* CaAlB14 [Imma, No. 74]: DFT-r2SCAN reflectance (450 nm) 26 %, reflectance (550 nm) 22 %, reflectance (633 nm) 20 %, reflectance (650 nm) 20 %